Calculated properties

a Si dangling bond (backed by two Si and one O) with added NH2 near the interface of HfO2 on Si(001), 0.6 Å into the Si from interface 2, the lower (001) face of Si against HfO2; r2SCAN (remark: one site in one model; the site was built around H, so may be tight; a lower structure may be missing; the passivant also bonds to other atoms; its depth differs with its charge; not checked against measurements); binding energy with respect to a gas-phase NH2 radical, positive when bound, with charge q = 0 before and after 4.27 eV; NH2 dissociation energy to the free NH2 radical, Fermi level at the valence-band edge of silicon 4.27 eV; energy released on binding a free NH2 radical, Fermi level at the middle of the Si band gap 4.27 eV; E_b (>0 bound, free NH2 radical reference) with E_F at the CBM of Si 4.26 eV
Si dangling bond (backed by two C and one N) with added NH2 near the interface of nitrided SiO2 on 4H-SiC(11-20), 0.7 Å into the 4H-SiC from interface 1; r2SCAN (remark: one site in one model; the site was built around H, so may be tight; a lower structure may be missing; its depth differs with its charge; not checked against measurements); binding energy with respect to a gas-phase NH2 radical, positive when bound, with charge q = 0 before and after 4.54 eV; binding energy (positive if bound) relative to a free NH2 radical (Fermi level at the VBM of 4H-SiC) 3.63 eV; binding energy (positive if bound) relative to a free NH2 radical (Fermi level at mid-gap of 4H-SiC) 4.54 eV; binding energy (positive if bound) relative to a free NH2 radical (Fermi level at the CBM of 4H-SiC) 4.30 eV
Si_2O≡Si• dangling bond with added NH2, near the Al2O3/Si(001) interface, 0.6 Å from the bottom Al2O3/Si(001) interface (interface 2), on the Si side; r2SCAN (remark: one site in one model; the site was built around H, so may be tight; a lower structure may be missing; the passivant also bonds to other atoms; not checked against measurements); binding energy with respect to a gas-phase NH2 radical, positive when bound, with charge q = 0 before and after 4.39 eV; NH2 dissociation energy to the free NH2 radical, Fermi level at the valence-band edge of silicon 4.39 eV; energy released on binding a free NH2 radical, Fermi level at the middle of the Si band gap 4.29 eV; E_b (>0 bound, free NH2 radical reference) with E_F at the CBM of Si 3.91 eV
SiO2 on Si0.75Ge0.25(001) with the in-plane lattice parameter of the Si0.75Ge0.25 fixed to that of Si, Si dangling bond (backed by two Si and one Ge, a centre of the Pb family) with added NH2 near the interface, 0.9 Å from interface 1 on the Si0.75Ge0.25 side; HSE06 (remark: one site in one model; the site was built around H, so may be tight; a lower structure may be missing; not checked against measurements); binding energy with respect to a gas-phase NH2 radical, positive when bound, with charge q = 0 before and after 3.70 eV; binding energy (positive if bound) relative to a free NH2 radical, Fermi level at the VBM of Si0.75Ge0.25 3.70 eV; energy released on binding a free NH2 radical, Fermi level at the middle of the Si0.75Ge0.25 band gap 3.70 eV; NH2 dissociation energy to the free NH2 radical, Fermi level at the conduction-band edge of Si0.75Ge0.25 3.35 eV